When the gas-phase dissociative electron attachment e⁻ + PdCp(allyl) → PdCp + allyl⁻ is calculated with B2GP-PLYP-D3(BJ)//ωB97X-D3(BJ) (remark: not checked against measurements; a structure keeps a stray imaginary mode), the 0 K thermochemical limit for the reaction is 2.89 eV. When the gas-phase dissociative ionization e⁻ + SnH2(NH2)2 → SnH2(NH2)⁺ + NH2 + 2 e⁻ is calculated with B2GP-PLYP-D3(BJ)//ωB97X-D3(BJ) (remark: not checked against measurements), the 0 K thermochemical limit for the reaction is 9.99 eV. When the gas-phase dissociative ionization e⁻ + SiMe2(SH) → SiMe2⁺ + SH + 2 e⁻ is calculated with r2SCAN-D4//ωB97X-D3(BJ) (remark: not checked against measurements), the 0 K thermochemical limit for the reaction is 10.61 eV. We ran B2GP-PLYP-D3(BJ)//ωB97X-D3(BJ) on dissociative ionization of gas-phase ReCl4 by electron impact to give ReCl3⁺ + Cl + 2e⁻ (remark: not checked against measurements) and found that its 0 K thermochemical limit for the reaction is 11.47 eV. We ran B2GP-PLYP-D3(BJ)//ωB97X-D3(BJ) on H⁻ production by DEA to gas-phase HfHF with HfF as the neutral fragment (remark: not checked against measurements) and found that its 0 K thermochemical limit for the reaction is 2.04 eV. We ran r2SCAN-D4//ωB97X-D3(BJ) on the gas-phase dissociative electron attachment e⁻ + SiH2(iBu) → SiH2⁻ + iBu (remark: not checked against measurements) and found that its 0 K thermochemical limit for the reaction is 1.40 eV. We ran PBE0-D3(BJ)//ωB97X-D3(BJ) on Br⁻ production by DEA to gas-phase TiOBr2 with TiOBr as the neutral fragment (remark: not checked against measurements) and found that its 0 K thermochemical limit for the reaction is 0.55 eV. When the gas-phase dissociative ionization e⁻ + NiHCl → NiCl + H⁺ + 2 e⁻ is calculated with PBE0-D3(BJ)//ωB97X-D3(BJ) (remark: not checked against measurements), the 0 K thermochemical limit for the reaction is 16.04 eV. We ran CCSD(T)//ωB97X-D3(BJ) on the gas-phase reaction e + SnH2(OH)2 → OH⁺ + SnH2(OH) + 2e (remark: not checked against measurements) and found that its 0 K thermochemical limit for the reaction is 16.96 eV. When the gas-phase ion-pair formation e⁻ + BH(OEt) → BH⁻ + OEt⁺ (rearranged) + e⁻ is calculated with ωB97M-V//ωB97X-D3(BJ) (remark: not checked against measurements), the 0 K thermochemical limit for the reaction is 11.13 eV. We ran r2SCAN-D4//ωB97X-D3(BJ) on the gas-phase ion-pair formation e⁻ + ZrCp(NMe2)2 → Zr(NMe2)2⁺ + Cp⁻ + e⁻ (remark: not checked against measurements) and found that its 0 K thermochemical limit for the reaction is 7.99 eV. We ran CCSD(T)//ωB97X-D3(BJ) on the gas-phase reaction e + IO → I⁺ + O + 2e (remark: not checked against measurements) and found that its 0 K thermochemical limit for the reaction is 12.48 eV. When the gas-phase dissociative ionization e⁻ + RuCpEt(CO)2 → RuCpEt(CO)⁺ + CO + 2 e⁻ is calculated with ωB97M-V//ωB97X-D3(BJ) (remark: not checked against measurements), the 0 K thermochemical limit for the reaction is 8.42 eV. When the gas-phase dissociative electron attachment e⁻ + PtMe3 → PtMe2 + CH3⁻ is calculated with ωB97M-V//ωB97X-D3(BJ) (remark: not checked against measurements), the 0 K thermochemical limit for the reaction is 1.25 eV. We ran PBE0-D3(BJ)//ωB97X-D3(BJ) on the gas-phase dissociative ionization e⁻ + CuH(acac) → CuH⁺ + acac + 2 e⁻ (acac: acetylacetonato) (remark: not checked against measurements) and found that its 0 K thermochemical limit for the reaction is 11.99 eV. We ran r2SCAN-D4//ωB97X-D3(BJ) on the gas-phase dissociative ionization e⁻ + SnHBr → SnH + Br⁺ + 2 e⁻ (remark: not checked against measurements) and found that its 0 K thermochemical limit for the reaction is 15.20 eV. When PtCl⁻ formation by electron attachment to gas-phase PtCl2 with loss of a neutral chlorine atom is calculated with r2SCAN-D4//ωB97X-D3(BJ) (remark: not checked against measurements), the 0 K thermochemical limit for the reaction is 1.77 eV. We ran ωB97M-V//ωB97X-D3(BJ) on the gas-phase dissociative electron attachment e⁻ + Sn(O)Me → SnMe⁻ + O (remark: not checked against measurements) and found that its 0 K thermochemical limit for the reaction is 2.79 eV. When the gas-phase dissociative electron attachment e⁻ + Si(OH)2(OEt) → Si(OH)(OEt) + OH⁻ is calculated with r2SCAN-D4//ωB97X-D3(BJ) (remark: not checked against measurements), the 0 K thermochemical limit for the reaction is 1.96 eV. When OsOCl3⁻ formation by electron attachment to gas-phase OsOCl4 with loss of a neutral chlorine atom is calculated with r2SCAN-D4//ωB97X-D3(BJ) (remark: not checked against measurements), the 0 K thermochemical limit for the reaction is -0.41 eV. When electron-impact ion-pair formation from gas-phase MgFCl giving MgF⁺ and Cl⁻ is calculated with B2GP-PLYP-D3(BJ)//ωB97X-D3(BJ) (remark: not checked against measurements), the 0 K thermochemical limit for the reaction is 9.04 eV. We ran B2GP-PLYP-D3(BJ)//ωB97X-D3(BJ) on the gas-phase ion-pair formation e⁻ + Zr(MeCp)2(OMe) → Zr(MeCp)(OMe)⁺ + MeCp⁻ + e⁻ (remark: not checked against measurements) and found that its 0 K thermochemical limit for the reaction is 8.52 eV. We ran B2GP-PLYP-D3(BJ)//ωB97X-D3(BJ) on the gas-phase dissociative electron attachment e⁻ + MoCl4(NEtMe) → MoCl3(NEtMe) + Cl⁻ (remark: not checked against measurements) and found that its 0 K thermochemical limit for the reaction is -1.03 eV. When the gas-phase dissociative ionization e⁻ + CF3CH2 → CF3⁺ + CH2 + 2 e⁻ (parent molecule: 2,2,2-trifluoroethyl radical) is calculated with r2SCAN-D4//ωB97X-D3(BJ) (remark: not checked against measurements), the 0 K thermochemical limit for the reaction is 13.48 eV. When dissociative electron ionisation of an isolated CClI2 molecule giving neutral CI2, Cl⁺ and 2 outgoing electrons is calculated with r2SCAN-D4//ωB97X-D3(BJ) (remark: not checked against measurements), the 0 K thermochemical limit for the reaction is 16.23 eV. We ran PBE0-D3(BJ)//ωB97X-D3(BJ) on the gas-phase dissociative electron attachment e⁻ + V(SH)3 → V(SH)2 + SH⁻ (remark: not checked against measurements) and found that its 0 K thermochemical limit for the reaction is 0.71 eV. When the gas-phase dissociative electron attachment e⁻ + WF5(NHMe) → WF4(NHMe)⁻ + F is calculated with B2GP-PLYP-D3(BJ)//ωB97X-D3(BJ) (remark: not checked against measurements), the 0 K thermochemical limit for the reaction is 3.10 eV. When the gas-phase dissociative ionization e⁻ + B(tBu)Cl2 → BCl2⁺ + tBu + 2 e⁻ is calculated with B2GP-PLYP-D3(BJ)//ωB97X-D3(BJ) (remark: not checked against measurements), the 0 K thermochemical limit for the reaction is 11.37 eV. When the process e⁻ + GeH3(NCO) → GeH3 + NCO⁻ (dissociative attachment, gas phase) is calculated with CCSD(T)//ωB97X-D3(BJ) (remark: not checked against measurements), the 0 K thermochemical limit for the reaction is 0.62 eV. When the gas-phase dissociative electron attachment e⁻ + FeCpMe(CO) → FeMe(CO)⁻ + Cp is calculated with PBE0-D3(BJ)//ωB97X-D3(BJ) (remark: not checked against measurements), the 0 K thermochemical limit for the reaction is 1.99 eV. We ran B2GP-PLYP-D3(BJ)//ωB97X-D3(BJ) on the gas-phase dissociative electron attachment e⁻ + Ni(NMe2) → Ni + NMe2⁻ (remark: not checked against measurements; the double hybrid and the other functionals disagree; spin-contaminated; an electronic state is unsure) and found that its 0 K thermochemical limit for the reaction is 0.86 eV. We ran r2SCAN-D4//ωB97X-D3(BJ) on the gas-phase dissociative ionization e⁻ + Ga(OMe)2 → Ga(OMe)⁺ + OCH3 + 2 e⁻ (remark: not checked against measurements) and found that its 0 K thermochemical limit for the reaction is 10.51 eV.